First-principles data

According to HSE06+D3(BJ), trigonal niobium tin sulfide NbSn₃S₈ [P3̄m1] (under an applied pressure of 2 GPa) has a density of electronic states g(E) within roughly 0.4 eV on either side of the Fermi level of 0.254 states/eV per atom.
At the HISS+SOC level, orthorhombic W₄Si₃Ge₅ [Imm2] (under an applied pressure of 10 GPa) shows a density of electronic states g(E) within roughly 0.4 eV on either side of the Fermi level of 0.084 states/eV per atom.
According to DFT (LDA), trigonal Ge₂SSe₃ [P3̄m1] has a density of electronic states g(E) within roughly 0.4 eV on either side of the Fermi level of 0.333 states/eV per atom.
At the DFT-r2SCAN level, tetragonal intermetallic Ti₆Nb₄CoPd [I4/mmm] shows a density of electronic states g(E) within roughly 0.4 eV on either side of the Fermi level of 1.252 states/eV per atom, a highest Gamma-point phonon wavenumber of the calculated cell of 268.4 cm^-1 and a formation energy referenced to the P4/mmm phases of Ti₃Nb₂Pd and Ti₃Nb₂Co of 21.11 meV per atom.
At the N12 level, orthorhombic intermetallic Zr₃PdAu₅Al₃ [Imm2] shows a density of electronic states g(E) within roughly 0.4 eV on either side of the Fermi level of 0.330 states/eV per atom.
According to GFN1-xTB (tight binding), hexagonal rhenium molybdenum selenide ReMo₃Se₈ [P6̄m2] (remark: doubtful: it relaxed to a cell whose proportions differ from the given one's by over 8%) has a density of electronic states g(E) within roughly 0.4 eV on either side of the Fermi level of 0.319 states/eV per atom.
According to TPSS, orthorhombic intermetallic BaMgAu₂Sn [F222] has a density of electronic states g(E) within roughly 0.4 eV on either side of the Fermi level of 0.502 states/eV per atom.
At the GAM level, ScIr3B2 [P6/mmm] shows a density of electronic states g(E) within roughly 0.4 eV on either side of the Fermi level of 0.294 states/eV per atom.
At the rev-vdW-DF2 level, monoclinic Sc₆Sb₂PS₃ [C2/m] shows a density of electronic states g(E) within roughly 0.4 eV on either side of the Fermi level of 0.442 states/eV per atom.
According to LAK, Pd4AuIn [P-1] has a density of electronic states g(E) within roughly 0.4 eV on either side of the Fermi level of 0.468 states/eV per atom.
According to r2SCAN+rVV10, corundum-type V2O3 [R-3c] has a density of electronic states g(E) within roughly 0.4 eV on either side of the Fermi level of 0.487 states/eV per atom, a near-EF spin polarization of 98.93 % and a maximum local spin moment of 1.653 μ_B. Experiment gives it an ordered moment of 1.2 μB (for V).
According to r2SCAN+rVV10, monoclinic Sn₃TaS₅Se₃ [Pm] (in the VSn₃S₅Se₃ lattice) has a density of electronic states g(E) within roughly 0.4 eV on either side of the Fermi level of 0.165 states/eV per atom.
At the AM05 level, tetragonal intermetallic ZrPt₈ [I4/mmm] shows a density of electronic states g(E) within roughly 0.4 eV on either side of the Fermi level of 0.855 states/eV per atom.
At the HSE03 level, monoclinic intermetallic Mg₅Y [P2/m] shows a density of electronic states g(E) within roughly 0.4 eV on either side of the Fermi level of 0.526 states/eV per atom.
At the r2SCAN+D3(BJ)-ATM level, orthorhombic CuZnPt₂Ba₄Sb₄ [Imm2] shows a density of electronic states g(E) within roughly 0.4 eV on either side of the Fermi level of 0.210 states/eV per atom.
At the vdW-DF level, monoclinic intermetallic Zr₃NbPd₈ [C2/m] shows a density of electronic states g(E) within roughly 0.4 eV on either side of the Fermi level of 0.517 states/eV per atom.